Within PBEsol, PoGa2Te4 in I4/m is found to have an effective mass of electrons of 0.16 m_0.
Within CHGNet 0.3.0 (machine-learned potential), CdZn3Se4 in P-4m2 (-0.75% biaxial strain in the (110) plane) (remark: without LO-TO splitting) is found to have a highest optical phonon frequency at Γ of 194 cm^-1.
RbCrS2 in R3m (+2% equibiaxial strain in (10-10)) was studied in rVV10+U, where its magnetic moment per atom equals 0.8 Bohr magnetons per atom.
GaSiS in R-3m was studied in rev-vdW-DF2, where its mass per unit volume equals 3.318 g/cm³, its average nearest-neighbor distance equals 2.359 Å, its lattice constant a equals 3.729 Å, its c equals 32.38 Å and its ⟨d⟩ from the Si site to its 4 NNs equals 2.334 Å.